Computed values

orthorhombic Ba2Sb2Zn in No. 72, (130) slab, Ba-terminated, with Sb and BaSb beneath by r²SCAN+rVV10 → directionally averaged tensile surface stress 0.3 N/m
orthorhombic MoN in No. 62, (001) slab, N-terminated, with Mo beneath by DFT-r2SCAN → directionally averaged tensile surface stress -4.6 N/m
monoclinic H3KO8S2 in No. 14, (011) slab, H-terminated, with 2 O and H beneath by DFT-r2SCAN → directionally averaged tensile surface stress 0.1 N/m
monoclinic PbSe2 in No. 12, (111) slab, Se-terminated, with Se and Pb beneath by r²SCAN+rVV10 → directionally averaged tensile surface stress -0.1 N/m
orthorhombic BiCa2O6V in No. 36, (010) slab, terminated by half a layer of O, with VO beneath by DFT-r2SCAN → directionally averaged tensile surface stress 0.5 N/m
orthorhombic Bi3InS6 in No. 36, (130) slab, S-terminated, with BiS beneath by r²SCAN+rVV10 → directionally averaged tensile surface stress 0.1 N/m
orthorhombic B4CrHo in No. 55, (211) slab, B4CrHo-terminated, with B4CrHo beneath by DFT-r2SCAN → directionally averaged tensile surface stress 1.4 N/m
monoclinic N6Y5Zr in No. 12, (131) slab, N-terminated, with Y5ZrN4 beneath by DFT-r2SCAN → directionally averaged tensile surface stress 2.5 N/m
tetragonal MoNb7 in No. 123, (100) slab, terminated by half a layer of Nb, with Nb3Mo beneath by DFT-r2SCAN → directionally averaged tensile surface stress 1.9 N/m
NdIrIn2 in Cmcm, (010) surface, ending in Nd over 2 In by DFT-r2SCAN → directionally averaged tensile surface stress 1.1 N/m
tetragonal Mn2Si2Y in No. 139, (101) slab, terminated by half a layer of Y, with Mn beneath by DFT-r2SCAN → directionally averaged tensile surface stress -0.6 N/m
MnWO4 in P2/c, (010) surface, ending in 2 O over Mn by r²SCAN+U → directionally averaged tensile surface stress 1.2 N/m